Computed values

Crystal & Space group & Theory & Remark & ΔE_mix vs. Amm2 Mn₂ClI₅ and Amm2 Mn₂BrI₅ [meV atom⁻¹] \\
\hline
Mn4BrClI10 & Imm2 & vdW-DF-cx & doubtful: it includes the strain energy of another functional's geometry & 0.122 \\